crystal; symmetry; case; theory; remark; density of states within about 0.4 eV of the Fermi level [states/eV per atom]
Ru5Sn7; I4mm; Bi substituting for Sn (site 3 of 3), 4.76% Bi; LDA; doubtful: the average over energy may be far from the value at the Fermi level itself, and can even change the other way; 0.733